Ag$_{2}$PbBr$_{4}$ [C2/m, no. 12] was studied in WC, where its E$_{f}$ equals -0.70 eV/atom. Within HSE06, Cu3Ge [Pm-3m] is found to have a lowest Γ-point phonon frequency excluding acoustic modes (imaginary reported as negative) of 132.3 1/cm. Li$_{4}$AgBr$_{5}$ [R3m, no. 160] was studied in PBEsol, where its mean atomic volume equals 25.4 Å3/atom. Within MACE-MPA-0 (machine-learned potential), SrMgZn$_{2}$ [Amm2, no. 38] is found to have a mean atomic volume of 25.3 Å3/atom.